Computed values

| formula | symmetry | system | method | remark | defect formation energy [eV] |
|---|---|---|---|---|---|
| Hf2Ti2GeSi7 | C2 | neutral Si vacancy (next to 1 Ge, 3 Hf, 4 Si and 2 Ti), 24-atom cell, from the pure elements | vdW-DF3-opt1 | doubtful: it includes the strain energy of another functional's geometry | 2.46 |
| In7P3AsSb3 | Cm | neutral In vacancy (site 5 of 7), 42-atom cell, from the pure elements | TM | doubtful: it includes the strain energy of another functional's geometry | 1.58 |
| Cu3Co5 | Fmm2, No. 42 | neutral Co antisite on the Cu site (site 2 of 2), Co-rich limit, 32-atom supercell | r²SCAN | - | 0.02 |
| Pd12TaY3 | P4/mmm, No. 123 | neutral Pd vacancy (site 3 of 5), 32-atom supercell, elemental reference states | r²SCAN | - | 1.85 |